DFT results

Ba₃ZrTi₂O₉ (Pmm2), at 3 GPa | rSCAN | calculated band-gap energy: 2.6 eV
Nb₂Co₇ (C2/m), +0.8% biaxial strain in the (100) plane | PBEsol | magnetic moment per atom: 0.6 Bohr magnetons per atom